[vdW-DF-cx] InAlS3 [Cm]: me* = 0.40 mₑ
[DFT-PBE] orthorhombic CuCoAl [Pmmm, #47]: softest optical mode frequency at q = 0 (negative if unstable) = 108.2 1/cm
[rev-vdW-DF2] trigonal Mo₂SSe₂Te [P3m1, #156], (0001) plane strained biaxially by +0.5%: lattice parameter a = 3.340 Å, c-axis lattice parameter = 13.04 Å, density = 6.714 g/cm3, ⟨dNN⟩ = 2.538 Å, shortest S–neighbor distance in the first coordination shell = 2.443 Å, largest S–ligand distance in the first coordination shell = 2.443 Å
[GFN1-xTB (tight binding)] tetragonal GeSi₇ [P-4m2, #115] (remark: without LO-TO splitting): highest-frequency Γ mode without LO–TO splitting = 440 1/cm